According to DFT-LDA, KCaCO$_{3}$F (11-20) (P-6m2, no. 187) (12.9 Å slab) (remark: doubtful: it includes the strain energy of another functional's geometry) has a surface formation energy of 0.6 J/m².

According to DFT (PBE), the (010) surface of Zr3RuW2Si3 (Amm2) (18.3 Å film) has a surface formation energy of 2.6 J/m².